[r2SCAN+rVV10//rev-vdW-DF2] the reaction SiH(CH3)3* → SiH(CH3)2* + CH3* on Ru(0001) precovered with 5.9 CH3 per nm², 1.02 nm² cell (remark: the same calculation in rev-vdW-DF2 missed its lab check on clean surfaces' barriers; any barrier to entering the layer is left out; only an estimate, as no saddle converged): energy of the transition state relative to the gas-phase reactant = -0.04 eV
[rev-vdW-DF2] elementary step MoO₂I₂* → MoOI₂* + O* on I-covered Mo(110) with 5.3 preadsorbed I atoms per nm², 1.12 nm² cell (remark: this method missed its lab check on clean surfaces' barriers; the barrier may be too high, as the path starts above the reactants' lowest state; the layer rearranges into a higher form than its reference, and a lower one may exist): energy of the transition state relative to the gas-phase reactant = -2.19 eV, energy of the transition state less that on the clean surface, both relative to the gas = 3.67 eV